GaAs, doped with 10^18.06 cm⁻³ Zn, grown at 800 °C with anion share 0.15 by r2SCAN => log₁₀ of the free-hole density nh in cm⁻³ 18.00, log₁₀ solid solubility (cm⁻³) 20.10, chemical potential excess over saturation -0.868 eV
LiCaFe4P4 (Cmmm) by r²SCAN => atomic volume 14 Å3/atom
tetragonal Sr2CoO4 (No. 139) by r2SCAN+U => atomic volume 13 Å3/atom
Zn2PtCl8 (P-3) by rev-vdW-DF2 => ΔHf -0.9 eV/atom